Simulation summary

Q: What does DFT-PBEsol give for Be3HgTeS3 (R3m) (remark: doubtful)?
A: The mean electronic relative permittivity is 7.459 and the long-wavelength refractive index (mean over directions) is 2.731.

Q: What does DFT (r2SCAN) give for the (0 0 1) surface of Bi₂O₂S (Pnnm, #58) (d_slab = 7.6 Å)?
A: The ionization energy is 5.09 eV.

Task: estimate the DFT (r2SCAN) result for Pt₂GeSn (Pmmn, #59).
Answer: volume 18.7 Å³ per atom

Q: What does hybrid DFT (HSE06) give for the (101̄0) surface of hexagonal GdPdAl (d_slab = 12.4 Å)?
A: The work function is 2.88 eV.

Task: estimate the hybrid DFT (HSE06) result for a neutral S monovacancy (site 4 of 8) in ZrWMo₂S₈ (P3m1, #156) (periodic cell with 36 atoms).
Answer: density of states within about 0.4 eV of the Fermi level 0.130 states/eV per atom

Q: What does DFT (LDA) give for the (100) surface of Mo3CrC4 (Imm2) (7.1 Å film) (remark: doubtful: it includes the strain energy of another functional's geometry)?
A: The surface energy is 3.74 J/m².

Task: estimate the DFT-PBEsol result for a substitutional Ga impurity at the In site in YSc₂InN₄ (Pmmm, #47) (substituted fraction x = 1/4).
Answer: substitution energy -0.43 eV

Task: estimate the DFT-PBEsol result for the (1 0 0) surface of AgPS (Pnma, #62) (d_slab = 17.7 Å).
Answer: work function 4.58 eV

Task: estimate the PBEsol+D3(BJ) result for the (1 1 0) surface of NaO₃ (Imm2, #44) (d_slab = 13.4 Å) (remark: doubtful: the cells may differ in a second way, such as a distortion that only some of them made, so their differences needn't come from the stated change).
Answer: density of states within about 0.2 eV of the Fermi level 0.312 states/eV per atom

Q: What does MS1 give for a neutral Ni antisite on the As site (5-fold site) in Y₂Ni₄CuAs₃ (P4̄m2, #115) (30-atom supercell, elemental reference states) (remark: doubtful: it includes the strain energy of another functional's geometry)?
A: The formation energy is 2.74 eV.

Q: What does DFT-PBEsol give for a substitutional Pb impurity at the Al site in Ir₃RhAl₄ (I4/mmm, #139) (substituted fraction x = 1/16)?
A: The substitution energy is 4.40 eV.

Q: What does DFT (r2SCAN) give for a substitutional Pt impurity at the Ir site in MgIrP (P2₁/c, #14) (dopant: Pt, 12.5%)?
A: The lattice constant a is 5.335 Å, the lattice constant b is 5.174 Å, the lattice constant c is 7.545 Å, the mean distance from the doped site to its 3 nearest neighbours is 2.366 Å and the change in volume per atom is 0.437 %.

Task: estimate the DFT (r2SCAN) result for CaF2-type CoSi₂.
Answer: density of states within about 0.4 eV of the Fermi level 0.339 states/eV per atom

Q: What does DFT (r2SCAN) give for a neutral Cd monovacancy (site 1 of 3) in PbCd₃Se₂Te₂ (Pm, #6) (32-atom supercell, elemental reference states)?
A: The formation energy is 2.15 eV.

Task: estimate the DFT (r2SCAN) result for a substitutional Au impurity at the Pt site (site 1 of 4) in Pt₇In₃ (P1̄, #2) (substituted fraction x = 1/21).
Answer: lattice constant a 4.074 Å, lattice constant b 5.738 Å, lattice constant c 7.573 Å, mean distance from the doped site to its 12 nearest neighbours 2.872 Å and change in volume per atom 0.499 %

Task: estimate the DFT-PBEsol result for the (010) surface of BaCaSi (Pnma) (10.0 Å film).
Answer: electron affinity 2.29 eV

Q: What does HSEsol+SOC give for the (1 0 0) surface of AuAsO₄ (I4̄, #82) (d_slab = 9.0 Å)?
A: The ionization energy is 9.05 eV.

Q: What does DFT-PBEsol give for the (0 1 0) surface of Ni₂GaGe₂ (Pmmn, #59) (d_slab = 8.2 Å)?
A: The density of states within about 0.2 eV of the Fermi level is 0.397 states/eV per atom.

Q: What does PBE0 give for CsRbLi₂SiO₄ (P1̄, #2) (remark: doubtful: it includes the strain energy of another functional's geometry)?
A: The energy of mixing from Rb2Li2SiO4 and Cs2Li2SiO4 in the P-1 structure is -2.321 meV/atom.

Task: estimate the hybrid DFT (HSE06) result for Ba₃HfTiMnO₉ (P3m1, #156) (remark: doubtful: it includes the strain energy of another functional's geometry).
Answer: energy of mixing from Ba3Hf2MnO9 and Ba3Ti2MnO9 in the P-3m1 structure -0.062 meV/atom

Task: estimate the vdW-DF result for Re substituting for Ni in B2 NiAl (Pm-3m) (1 in 16) (remark: doubtful: it includes the strain energy of another functional's geometry).
Answer: substitution energy 1.12 eV

Task: estimate the DFT (LDA) result for a neutral V vacancy in TiVO4 (Pmc21) (24-atom cell).
Answer: net spin moment of the cell 1 μB and largest spin moment on one atom 0.765 μB

Task: estimate the hybrid DFT (HSE06) result for Zn₃Al₄Ga (R3̄m, #166).
Answer: density of states within about 0.4 eV of the Fermi level 0.281 states/eV per atom and highest zone-centre vibration of the computed cell 300.8 cm⁻¹

Task: estimate the hybrid DFT (HSE06) result for the (1 1 0) surface of CaCuAs (I4₁md, #109) (d_slab = 5.8 Å).
Answer: ionization energy 4.24 eV

Q: What does hybrid DFT (HSE06) give for the (1 1 0) surface of Ag₂Cu₇ (I4/mmm, #139) (d_slab = 7.7 Å)?
A: The density of states within about 0.2 eV of the Fermi level is 0.221 states/eV per atom.

Task: estimate the r²SCAN+SOC result for a neutral Al monovacancy (site 1 of 2) in WAlN₂ (P3m1, #156) (32-atom supercell, elemental reference states) (remark: doubtful: it includes the strain energy of another functional's geometry).
Answer: formation energy 5.43 eV

Q: What does PET-OMat-S (machine-learned potential) give for a neutral P-on-S antisite in a sheet of Ag2CdP2S6 (33-atom cell, from the pure elements)?
A: The formation energy is 1.64 eV.

Task: estimate the hybrid DFT (HSE06) result for a neutral Mn antisite on the Ge site in YMnGeO₅ (P1̄, #2) (periodic cell with 32 atoms).
Answer: calculated widest gap near the Fermi level 2.080 eV, calculated gap between filled and empty levels 2.080 eV, net spin moment of the cell 5 μB and largest spin moment on one atom 3.453 μB

Task: estimate the PET-OMat-S (machine-learned potential) result for Sr4AlIn3 (Pm).
Answer: shear modulus (Hill average) 13.12 GPa, Young's modulus (Hill average) 32.37 GPa, highest zone-centre vibration of the computed cell 222.7 cm⁻¹, Poisson's ratio (Hill average) 0.234, longitudinal speed of sound in a polycrystal 3.032 km/s and transverse speed of sound in a polycrystal 1.787 km/s

Q: What does HISS give for a slab model of the (001) surface of Hf₂Pd₂Au (thickness ≈ 10 Å, indices referred to the ordered cell, Ag substituted for the outermost Au)?
A: The calculated band gap is 0.00 eV.

Q: What does DFT-PBEsol give for a neutral Na-on-K antisite (next to 4 As, 3 K, 3 Na and 1 Rb) in RbK3Na2As2 (P3m1) (32-atom cell)?
A: The calculated gap between filled and empty levels is 0.137 eV.

Q: What does mBEEF give for P substituting for S (5-fold site) in Ba6ZrS8 (Fm-3m) (1 in 16)?
A: The net spin moment of the cell is 1.009 μB and the largest spin moment on one atom is 0.326 μB.